Calculations on C2H6Zn in P21/c with rVV10 yield a formation energy of -0.10 eV per atom.